First-principles data

- Pb5S2Se2Te [I-4m2], at 1 GPa: PBEsol mean atomic volume 30.4 Å^3/atom